compound  functional  remark  log10 of the desorption rate constant in s⁻¹ (200 °C)  log10 of the desorption rate constant in s⁻¹ (300 °C)  log10 of the desorption rate constant in s⁻¹ (400 °C)
AlH(N(CH3)2)2 adsorbed on Al/Cu-terminated θ-CuAl2(101)  detailed balance with unit sticking on RPBE//rev-vdW-DF2  the same calculation in rev-vdW-DF2 missed its lab check on binding energies  11.2  12.6  13.5
Al(CH₂CHCH₂)I₂ adsorbed on the (100) facet of NiAl with Al as the terminating layer  detailed balance with unit sticking on optB88-vdW//rev-vdW-DF2  the same calculation in rev-vdW-DF2 missed its lab check on binding energies  -20.9  -13.9  -9.0
CO/Rh(100)  detailed balance with unit sticking on optB88-vdW//rev-vdW-DF2  the same calculation in rev-vdW-DF2 missed its lab check on binding energies  -5.5  -1.8  0.7
CH3NCCH2 adsorbed on Al-terminated Ni2Al3(10-11)  detailed balance with unit sticking on rev-vdW-DF2  this method missed its lab check on binding energies  -14.5  -8.7  -4.6